{"formula": "α-Ti", "case": "under uniaxial strain of +1% in the [1-100] direction", "xc": "GFN1-xTB (tight binding)", "lowest optical phonon at the zone centre (negative if imaginary) [cm⁻¹]": 152.0}
{"formula": "Ba3 O9 Sn2 Zr1", "sg": "P-3m1", "xc": "rigid-ion Morse (force field)", "lowest optical phonon at the zone centre (negative if imaginary) [cm⁻¹]": 105.9}
{"formula": "VSiC2", "sg": "P3m1", "xc": "PET-OMat-S (machine-learned potential)", "lowest optical phonon at the zone centre (negative if imaginary) [cm⁻¹]": 67.18}
{"formula": "CoCuAl", "sg": "P3m1", "xc": "MACE-MPA-0 (machine-learned potential)", "lowest optical phonon at the zone centre (negative if imaginary) [cm⁻¹]": 108.2}
{"formula": "Mo1 Se2 Te2 W1", "sg": "P3m1", "case": "(0001) plane strained biaxially by +1.5%", "xc": "r2SCAN+rVV10", "lowest optical phonon at the zone centre (negative if imaginary) [cm⁻¹]": 14.79}
{"formula": "CaF2-type NiSi₂", "xc": "GGA-PBE", "lowest optical phonon at the zone centre (negative if imaginary) [cm⁻¹]": 303.8}
{"formula": "Cd1 Mo1 Ta2", "sg": "Fm-3m", "xc": "GGA-PBEsol", "lowest optical phonon at the zone centre (negative if imaginary) [cm⁻¹]": 114.0}
{"formula": "B4NP2As", "sg": "Amm2", "xc": "PET-OMat-S (machine-learned potential)", "lowest optical phonon at the zone centre (negative if imaginary) [cm⁻¹]": 79.44}
{"formula": "C1 Si3", "sg": "P-4m2", "xc": "PET-OMAD-S (machine-learned potential)", "lowest optical phonon at the zone centre (negative if imaginary) [cm⁻¹]": 208.3}
{"formula": "TaCdSe2", "sg": "P-6m2", "xc": "GGA-PBE", "lowest optical phonon at the zone centre (negative if imaginary) [cm⁻¹]": 19.79}
{"formula": "wurtzite GaAs", "case": "uniaxial [0001] strain of +1.5%, laterally clamped", "xc": "GFN1-xTB (tight binding)", "lowest optical phonon at the zone centre (negative if imaginary) [cm⁻¹]": 48.77}
{"formula": "Cl4 Zr1", "sg": "P2/c", "case": "under uniaxial strain of +2.4% in the [100] direction", "xc": "PBE+D3(BJ)", "lowest optical phonon at the zone centre (negative if imaginary) [cm⁻¹]": 37.02, "mean electronic relative permittivity": 3.334, "long-wavelength refractive index (mean over directions)": 1.826}